3C-SiC [F-43m], Zn on Si's site, neutral, 2 unpaired electrons | HSE06 (partly with r²SCAN force constants) + T-matrix and Boltzmann transport (remark: the same calculation in r2SCAN missed its lab check; leaves out scattering by the defect's spin or reorientation; may not be converged in the phonon mesh; rough, as its spin state depends on the k-points) | threshold defect concentration (lowering the lattice thermal conductivity at 300 K by 10%): 1.6e+18 cm⁻³ | threshold defect concentration (lowering the lattice thermal conductivity at 300 K by 50%): 4e+19 cm⁻³